First-principles data

Q: What does r²SCAN+rVV10 give for chalcopyrite ZnSiP2?
A: The shear modulus is 60 GPa and the Young's modulus (Y) is 149 GPa.

Q: What does r2SCAN give for KSrP in Pnma?
A: The shear modulus is 14 GPa and the Young's modulus (Y) is 36 GPa.

Q: What does r2SCAN give for LaMnSbO in P4/nmm?
A: The shear modulus is 37 GPa and the Young's modulus (Y) is 92 GPa.

Task: estimate the r²SCAN+rVV10 result for Rh6MgGeAs3 in P-6m2.
Answer: shear modulus 63 GPa and Young's modulus (Y) 171 GPa

Task: estimate the r2SCAN result for K2Er2B2SeO10 in P21/c.
Answer: shear modulus 57 GPa and Young's modulus (Y) 149 GPa

Task: estimate the r²SCAN+rVV10 result for Hf3CBi in Cmcm.
Answer: shear modulus 60 GPa and Young's modulus (Y) 157 GPa

Q: What does r2SCAN give for β-WB in Cmcm?
A: The shear modulus is 209 GPa and the Young's modulus (Y) is 525 GPa.
When WB (Cmcm) is measured, the Young's modulus is 608 GPa (β, orthorhombic Bf CrB-type).

Q: What does r2SCAN give for BeCu4Lu in P-6m2?
A: The shear modulus is 48 GPa and the Young's modulus (Y) is 127 GPa.

Task: estimate the r2SCAN result for Sr2Zn3O5 in Immm.
Answer: shear modulus 58 GPa and Young's modulus (Y) 150 GPa

Q: What does r2SCAN give for Fe14CoGa in Cmmm?
A: The shear modulus is 79 GPa and the Young's modulus (Y) is 206 GPa.

Task: estimate the r2SCAN result for Pt3Ti2 in Cmcm.
Answer: shear modulus 58 GPa and Young's modulus (Y) 159 GPa

Q: What does r2SCAN give for Mn2ThSi2 in I4/mmm?
A: The shear modulus is 78 GPa and the Young's modulus (Y) is 189 GPa.

Q: What does r²SCAN+rVV10 give for AgSn2Se3 in P-3m1?
A: The shear modulus is 19 GPa and the Young's modulus (Y) is 51 GPa.

Q: What does r2SCAN give for Li2S2 in P42/mnm?
A: The shear modulus is 17 GPa and the Young's modulus (Y) is 42 GPa.

Task: estimate the r2SCAN result for Ba3ZnO4 in R-3c.
Answer: shear modulus 34 GPa and Young's modulus (Y) 89 GPa

Q: What does r2SCAN give for Ti2ON2 in P1?
A: The shear modulus is 115 GPa and the Young's modulus (Y) is 295 GPa.